Simulation summary

PET-OMAD-S (machine-learned potential) gives TiCu3 (Pmmn) (-1% uniaxial strain along [100]) an energy relative to the unstrained structure of 0.900 meV per atom and a longitudinal stress in uniaxial tension (+) or compression (−) of -2.235 GPa. PET-MAD-S 1.6 (machine-learned potential) gives SnCGeSi5 (Pmm2) (+2.25% shear strain between [001] and [010]) an energy relative to the unstrained structure of 2.082 meV per atom and a shear stress σ_s of 1.589 GPa. r²SCAN predicts that B₂PSb (R3m) (+1% strain applied along the [112̄0] axis) has an energy relative to the unstrained structure of 1.223 meV per atom and a longitudinal stress in uniaxial tension (+) or compression (−) of 2.615 GPa. DFT-LDA gives Ga₃Al₂BAs₆ (P3m1) (+1.6% equibiaxial strain in (0001), other strain components zero) an energy relative to the unstrained structure of 6.245 meV per atom and an average in-plane stress (tensile positive) of 2.908 GPa. PET-MAD-S 1.6+D3(BJ) (machine-learned potential) predicts that InGaAlAs₃ (P3m1) (-1.5% strain applied along the [0001] axis) has an energy relative to the unstrained structure of 2.121 meV per atom and a longitudinal stress in uniaxial tension (+) or compression (−) of -1.823 GPa. rVV10 predicts that CNH₆F (R3m) ((0001) biaxial strain, ε = +0.5%) has an energy relative to the unstrained structure of 0.053 meV per atom and an average in-plane stress (tensile positive) of 0.205 GPa. r2SCAN+rVV10 predicts that Li2TaBiO6 (R3) (+0.5% biaxial strain in the (0001) plane) has an energy relative to the unstrained structure of 0.389 meV per atom and an average in-plane stress (tensile positive) of 1.137 GPa. GGA-PBEsol gives zinc silicon nitride (R3m) (+4.5% shear, axes [11̄00] and [0001]) an energy relative to the unstrained structure of 4.969 meV per atom and a shear stress σ_s of 3.361 GPa.